First-principles data

dried a-SiO₂ with strained, exposed Si atoms and 1.4 free OH groups per nm², surface Si atom (bonded to 3 O, and to N of the adsorbate; 1.4 Å below the adsorbate-free surface's top heavy atom) beside reacted Ta(NMe2)5 (split into C8H24N4Ta (on O) and C2H6N (on Si)), coverage = 0.69/nm2
functional: r2SCAN on r2SCAN+rVV10 geometries
remark: one small patch, and a learned potential made the glass; the surface is metastable, as it has a lower form; other products may be lower
ground-state q_Bader(Si): 3.20 e
Bader charge on Si in the core-hole state, including the charge of the hole: 3.40 e